compound  symmetry  case  method  remark  result
CaF2  Fm-3m  O on F's site next to a vacancy of F, charge -1, C2v symmetry, local vibrational mode: the highest of 3  DFT (r2SCAN)  -  vibrational frequency in the harmonic approximation 477 1/cm; harmonic LVM frequency with the defect's ¹⁶O replaced by ¹⁸O 459 1/cm
rutile TiO2  P4_2/mnm, No. 136  Pt substitutional on Ti, total spin moment of 0 μB in the 0 charge state and 1 μB in the -1 charge state  DD-r2SCAN  depends on the cell's size; the host also self-traps holes; such barriers missed their lab check, and real ones can be far lower  classical barrier for hole capture at charge state -1 (configuration-coordinate diagram) 1.17 eV
cubic Y2O3  -  Zr substitutional on Y, Y site in a shell of 6 O, mean radius 2.28 Å, charge states 0 and -1 with net moments of 1 μB and 0 μB respectively, the -1 state being metastable  hybrid DFT (HSE06)  a lower electronic state was found; the host also self-traps holes; such values missed their lab check  full width at half maximum of the emission band at 0 K for hole capture at charge -1 0.50 eV
Cr at the Ru(0001)/TiN(111) coincidence interface with N-terminated TiN  -  solute coverage 1 atom per 1.01 nm², 16:13 coincidence cell, 13.9° rotation, TiN strained 0.3% and 0.3%  DFT (r2SCAN)  not checked against measurements; an idealized interface, with no sites tried inside the TiN  solute segregation energy to the free Ru fracture surface relative to a substitutional site in bulk Ru (negative if bound) -0.38 eV
wurtzite AlN  P63mc  Ca on Al's site next to Ge on Al's site, charge +1, spin 1/2, about C1 symmetry, nucleus: Ca with 5 N at 2.17 to 2.90 Å, part of the defect, 2.21 Å from the atom with the most spin  hybrid DFT (HSE06)  the isotropic part lacks core polarization  ⁴³Ca Fermi-contact hyperfine constant -19.5 MHz; anisotropic ⁴³Ca hyperfine constant b (A∥ = a + 2b) -8.29 MHz
TiAl3  I4/mmm, No. 139  I_i diffusion, in its equilibrium configuration I kicks out a host Al atom and occupies its site  PBEsol on rescaled r2SCAN geometries  not checked against measurements; the lowest interstitial has a host atom off its site, which may take a high barrier to reach; a lower, broken-up form of the interstitial isn't counted; the small cell strains the saddle, raising its energy; a lower path may have been missed; reaching this path from the most stable site may cost more  classical (001) in-plane migration barrier (no ZPE) 2.25 eV; diffusion barrier in the (001) plane with r2SCAN zero-point correction 2.24 eV
MoO2Cl2 adsorbed on bare Ni(100)  -  coverage 1.04 per nm², intact  r2SCAN+rVV10  at best metastable, as a reacted form is lower in r2SCAN+rVV10  length of the shortest adsorbate-to-surface Mo-Ni bond 2.46 Å; length of the shortest adsorbate-to-surface Cl-Ni bond 2.33 Å; length of the shortest adsorbate-to-surface O-Ni bond 1.97 Å; largest change in molybdenum-chlorine bond length on adsorption 0.275 Å; largest change in molybdenum-oxygen bond length on adsorption 0.134 Å
Si3Ge (P-4m2) containing 1.5×10²¹ Tl atoms/cm³ in place of 12.5% of the Ge atoms  -  periodically doped ordered alloy, neutral impurities, r2SCAN cell parameters from before doping, excluding SOC  HSE06 on r2SCAN geometries  this method missed its lab check  calculated E_g(doped) − E_g(undoped), taken between host-like band edges -0.320 eV